Calculated properties

With r2SCAN+rVV10, we obtain for Cd2Si2SbAs3 (Pc) a density of 5.18 g cm⁻³, a formation energy with respect to competing phases of 40 meV atom⁻¹ and a crystal binding energy relative to isolated atoms of 3.15 eV/atom.
With r2SCAN, we obtain for trigonal FeNi8Cu6 (P-3m1, #164) a density of 9.16 g cm⁻³, a formation energy with respect to competing phases of 44 meV atom⁻¹, a crystal binding energy relative to isolated atoms of 4.34 eV/atom and an electronic DOS g(EF) of 0.72 per eV per atom.
With the study of adsorption in HSE06+D4 (starting from r2SCAN's structures), we obtain for the (010) surface of HgZn17PdTe18 (Pmn21) an energy of adsorption of oxygen from D4-corrected HSE06 of 2.07 eV, an energy of adsorption of sulfur from D4-corrected HSE06 of 0.36 eV and an oxygen adsorption energy minus sulfur adsorption energy using HSE06 with the D4 dispersion correction of 1.71 eV.
Calculations on orthorhombic aluminum monoxycarbide (Al2CO) (Pna21, #33) with the study of doping limits (r2SCAN, against HSE06's band edges) yield a p-type dopability limit above the valence band edge of 1.12 eV, an n-type doping limit (E_CBM − EF) of 0.95 eV and a min(n-type doping limit below CBM, p-type doping limit above VBM) of 0.95 eV.
Calculations on trigonal Y3O2 (P-3m1, #164) with r2SCAN yield a K0 of 76 GPa.
With r2SCAN, we obtain for rhombohedral NaBaZrSbO6 (R3, #146) a modulus of rigidity (G) of 97 GPa and a Young's modulus E of 239 GPa.
With r2SCAN+U, we obtain for Li2Ni7O8 (P-3m1) a calculated band-gap energy of 3.50 eV.
Calculations on tetragonal Be5Sb2Te4 (I41/amd, #141) with HSE06 yield a calculated band-gap energy of 1.43 eV.
With r2SCAN, we obtain for an orthorhombic BaCuGa(010) slab (Pnma, #62) a surface formation energy of 0.53 J m⁻².
Calculations on tetragonal Ba3ScHfZrO8F (P4mm, #99) with HSE06 yield a mean atomic volume of 14.6 A^3/atom.
Calculations on a tetragonal SrY2Ga2O7(103) slab (I4/mmm, #139) with r2SCAN+rVV10 yield an ionization energy of 5.05 eV.
With r2SCAN+rVV10, we obtain for monoclinic Rb5Hf24Cl29 (C2/m, #12) a total magnetic moment per atom of 0.00 Bohr magnetons per atom.
With r2SCAN, we obtain for a monoclinic Ce2ZrO6(311) slab (C2/c, #15) a surface formation energy of 0.96 J m⁻².
With r2SCAN, we obtain for orthorhombic MgAlO(BO3) (Pnma, #62) a formation enthalpy of -3.01 eV/atom.
Calculations on silver on the cadmium site (AgCd) in tetragonal ordered Mg0.8Cd0.2S (I-4, #82) with the study of a defect (r2SCAN+rVV10, against HSE06's band edges, with one trapped carrier's self-interaction removed) yield a defect formation energy at mid-gap under the most favorable growth conditions of 0.55 eV.
Calculations on orthorhombic Ba2CdSnO5 (Ima2, #46) with r2SCAN yield a formation enthalpy of -2.23 eV/atom.
Calculations on K2Zn3Sb3 (P63/mcm) with r2SCAN+rVV10 yield a total magnetic moment per atom of 0.00 Bohr magnetons per atom.
With r2SCAN, we obtain for rhombohedral Na2TlInSeS3 (R3m, #160) a formation enthalpy of -0.88 eV/atom.
Calculations on In2TeS2 (I41md) (carriers: electrons) with PBEsol, with HSE06's band energies yield a best-axis electron mobility from a full-matrix-element calculation of 230 cm² V⁻¹ s⁻¹, an in-plane (basal) mobility of electrons in a uniaxial crystal of 200 cm² V⁻¹ s⁻¹, a mobility of electrons along the unique axis c of a uniaxial crystal of 230 cm² V⁻¹ s⁻¹, an n-type weighted mobility μn(md*/m0)^(3/2) of 32 cm² V⁻¹ s⁻¹, a momentum relaxation time τm of electrons of 34 fs and a thermopower magnitude at an electron density of 10¹⁸ cm⁻³ from the same model of 300 μV/K.
Calculations on tetragonal Ti4Sb3O2 (P4/mmm, #123) with r2SCAN yield a modulus of rigidity (G) of 28 GPa and a Young's modulus E of 76 GPa.
With r2SCAN, we obtain for hexagonal ordered AlAs0.25P0.75 (P63mc, #186) a K0 of 86 GPa.
With r2SCAN+rVV10, we obtain for interstitial silver (Ag(i)) in orthorhombic Mg2SnSe4 (Cmmm, #65) a ΔV_rel(Ag_i) of 8.3 Å3 and a total magnetic moment of the cell with one extra Ag atom relative to the pristine cell of 0.00 Bohr magnetons.
Calculations on tetragonal Rb2Ge2Se5 (I-42m, #121) with r2SCAN+rVV10 yield a density of 3.86 g cm⁻³, a formation energy with respect to competing phases of 46 meV atom⁻¹ and a crystal binding energy relative to isolated atoms of 3.35 eV/atom. In experiments on Rb2Ge2Se5 (phase not stated), the density is 4.04 g/cm³ (calculated from X-ray cell).
Calculations on a (010) slab of monoclinic vanadium dioxyfluoride (VO2F) (Cc, #9) with r2SCAN+rVV10 yield a surface formation energy of 0.35 J m⁻².